Computed values

Task: estimate the rev-vdW-DF2 result for CH2OH adsorbed on Ir(111) precovered with 7.8 Cl per nm² (1.03 nm² cell) (remark: this method missed its lab check on clean surfaces; the layer rearranges into a higher form than its reference, and a lower one may exist; the search may have missed a lower arrangement of the layer).
Answer: ΔEf (vs. CH4(g), H2O(g), H2(g)) 1.24 eV and coverage-induced change in adsorption energy from the clean surface (positive if weaker) 0.50 eV